DFT results

Pd2Co5Pt3 [P3m1] by TPSS -> net spin moment 1.1 Bohr magnetons per atom
KReBr6 [R-3], -3% biaxial strain in the (0001) plane by PBEsol+SOC -> net spin moment 0.2 Bohr magnetons per atom
Ti5Al4 [P63/mcm], on the lattice of Zr5Al4 by r2SCAN+D3(BJ)-ATM (remark: doubtful) -> net spin moment 0.3 Bohr magnetons per atom
Mn6Te5S [R3], under uniaxial strain of +1.6% in the [11-20] direction, other dimensions fixed by GGA-PBEsol -> net spin moment 0.0 Bohr magnetons per atom